When LaGeI in P-3m1, No. 164 (r²SCAN geometry) is calculated with HSE06 + Boltzmann transport with a constant mean free path (remark: the same calculation in r2SCAN missed its lab check; without dispersion, so weakly bound layers or chains may lie too far apart; so anisotropic that a polycrystal's value can lie far from the mean; numerically unsure, as it hardly conducts in one direction), the apparent carrier concentration from the magnitude of the mean Hall coefficient at 295 K is 0.363 ×10²² cm⁻³. We ran ωB97M-V//r²SCAN+rVV10 on CO on an aminated monoclinic HfO2(001) slab with 3.8 bridging NH2 and 3.8 bridging OH per nm² (molecular adsorption, coverage 0.95 nm⁻²) (remark: not checked against measurements; the surface is metastable, as it has a lower form) and found that its adsorption energy, defined as E(adsorbate/surface) − E(surface) − E(free adsorbate) is -0.34 eV. When an In atom (bonded to 6 O; 2.55 Å from the defect) at an O vacancy holding two H (charge +2; as one H on metal and a hydroxyl; the missing O was bonded to 1 In, 1 Ga and 1 Zn; nearest metals Ga at 1.6 Å, Zn at 2.0 Å, Zn at 3.0 Å, In at 3.0 Å and In at 3.6 Å) in low-density non-crystalline InGaZnO4 (mass density 5.24 g/cm³) is calculated with HSE06 on r²SCAN geometries (remark: such values missed their lab check, which had only other elements; a learned potential made the glass), the ¹¹⁵In quadrupolar coupling constant C_Q is -252 MHz. We ran ωB97M-V//ωB97X-D3(BJ) on the reaction CHF=CH(g) + e⁻ → CHFC(g) + H⁺(g) + 2e⁻ (parent molecule: 2-fluorovinyl radical) (remark: not checked against measurements) and found that its thermodynamic threshold energy at 0 K is 17.40 eV.